Calculated properties

When the (11-20) surface of AuInTe2 (R3m) (4.5 Å film) is calculated with PBEsol, the mean distance to the closest neighbouring atom is 2.698 angstrom, the slab thickness between the outermost nuclei is 3.362 angstrom and the shortest interatomic distance d_min is 2.623 angstrom.

When an Al_Ag^{0} center (site 2 of 2) in GaAlAg2Se4 (I-4) (vs. pure elements, 40 atoms/cell) is calculated with PBE (remark: doubtful), the formation enthalpy is 1.2 eV.